DFT results

Gd2NiO4 (space group I4/mmm), (110) surface by HSE06, as a correction to r2SCAN+U+rVV10 (remark: about 1.0 eV less on a face of like energy; the crystal distorts in a learned potential) -> ionization energy I from DFT-HSE06 5.57 eV, E_vac − E_CBM (HSE06, most stable face) 2.91 eV
orthorhombic SnIn2ZnO6 (space group Ibca) by hybrid DFT (HSE06) -> theoretical smallest valence-to-conduction band separation at the same k-point 2.70 eV, theoretical band gap in the presence of spin-orbit coupling 2.70 eV, theoretical density 6.86 g/cc, energy relative to the most stable decomposition products 30 meV atom⁻¹
triclinic Cs24Cr7O28S (space group P1) by hybrid DFT (HSE06) (remark: the magnetic order is undecided) -> maximum magnetic moment on an individual atom 1.49 μB, magnetization 0.02 T, FM stabilisation energy against the most favourable competing order -27 meV per magnetic atom
Mo2N (space group I41/amd) by r2SCAN+rVV10 -> net magnetic moment μ 0.00 μB per atom
monoclinic Nd5Te7 (space group C2/m) by DFT (r2SCAN) -> E_f -1.71 eV/atom
rhombohedral NbHf4C5 (space group R-3m) by DFT (PBEsol) -> shear modulus G 200 GPa, elastic modulus (E) 480 GPa
Mn4Co3 (space group R-3), neutral Mn vacancy, Mn-rich by DFT (r2SCAN) -> defect formation energy 2.85 eV
monoclinic SnZn24Hg7S32 (space group Cm) by r2SCANh -> theoretical band gap in the presence of spin-orbit coupling 1.50 eV, theoretical density 5.05 g/cc, energy relative to the most stable decomposition products 33 meV atom⁻¹
tetragonal AlZnIr2 (space group P4/mmm) by DFT (r2SCAN) -> shear modulus G 124 GPa, elastic modulus (E) 318 GPa
Zn2TiO4 (space group P4322), (100) surface by DFT (r2SCAN) -> specific surface energy 1.27 J/m^2
rhombohedral CuLi2Ge2 (space group R-3m) by DFT (r2SCAN) -> net magnetic moment μ 0.00 μB per atom
orthorhombic BBN (space group Fmm2) by hybrid DFT (HSE06) -> mean atomic volume 14.5 Å^3/atom